α-SnO (P4/nmm), sheet, 2 layers | WC | ionisation energy: 4.43 eV [experiment: SnO (P4/nmm): ionisation energy = 4.65 eV (film, p-type, measured in air, photoelectron spectroscopy in air)]
Ca2NBr (R-3m), (11-20) surface, 7.3 Å film | PBE+D4 | ionisation energy: 3.05 eV
β-GaS (P63/mmc), sheet, 2 layers | DFT-LDA | ionisation energy: 6.01 eV [experiment: GaS (P63/mmc): ionisation energy = 6.5 eV]
monoclinic ordered Hf0.5Zr0.5O2 (001) surface (P21), 10.6 Å film | DFT (PBE) | ionisation energy: 4.58 eV
rhombohedral Al4 As2 Bi1 Sb1 (11-20) surface (R3m), 8.5 Å film | DFT (PBE) | ionisation energy: 4.82 eV
O4 Pb1 Sn3, neutral tin vacancy defect (VSn) (site 1 of 2) in a sheet, 32-atom cell | DFT (PBEsol) (remark: doubtful) | ionisation energy: 5.29 eV
thorite (ThSiO4), (110)-oriented surface, 5.0 Å film | r²SCAN+D3(BJ)-ATM | ionisation energy: 7.07 eV
rhombohedral Pb1 Se2 Sn1 (11-20) surface (R-3m), 4.3 Å film | DFT (PBE) | ionisation energy: 4.60 eV